Computed values

GFN1-xTB (tight binding) predicts that a nanosheet of NbWSe$_4$ (isotropic in-plane strain of +0.5%) has a density of states within about 0.2 eV of the Fermi level of 0.699 states/eV per atom, an energy relative to the unstrained cell of 0.445 meV/atom and a mean in-plane stress, positive in tension of 0.403 N/m.
r²SCAN predicts that tetragonal ZrOS (P4/nmm) (-3% uniaxial strain along [110], other dimensions held) (remark: without LO-TO splitting) has a highest zone-center phonon frequency of 622 cm⁻¹.
PBEsol gives InGa2SbBi2 (P3m1) (-0.75% biaxial strain in the (0001) plane) a volume of 32.4 Å³ per atom.
PBEsol predicts that HfSiO4 (I-4m2) has a density of 6.574 g/cm³, a mean distance to the nearest neighbour of 1.837 Å and a lattice constant a of 3.732 Å. As measured, HfSiO4 (zircon type (hafnon), I41/amd) has a density of 6.95 g/cm³ (synthetic).